According to GLLB-SC, lead zirconate (PbZrO3) in P4mm (in the PbTiO3 lattice) has a directionally averaged hole effective mass (harmonic mean) of 0.549 m_0.